Simulation summary

| compound | space group | theory | remark | formation energy [eV per atom] |
|---|---|---|---|---|
| ordered Pd3Te0.25Se0.25S0.5 | #44 | PBEsol | - | -0.20 |
| Pt2TiZn2 | #12 | PBEsol | - | -0.63 |
| Cu2PdSn4 | #166 | MACE-MPA-0 (machine-learned potential) | - | -0.14 |
| ordered CuS0.5Te0.5 | #99 | LDA | doubtful: it includes the strain energy of another functional's geometry | -0.15 |